Tl incorporated on the Sn sublattice in rock-salt SnTe (1 in 16) was studied in N12, where its calculated energy gap between occupied and unoccupied states equals 0.000 eV.

Within DSH, Co incorporated on the W sublattice in Ba₂WO₅ (space group Pnma, no. 62) (1 in 4) is found to have a calculated energy gap between occupied and unoccupied states of 2.477 eV, a total spin magnetic moment of the cell of 3 μ_B and a max. atomic spin moment m_s of 3.038 μ_B.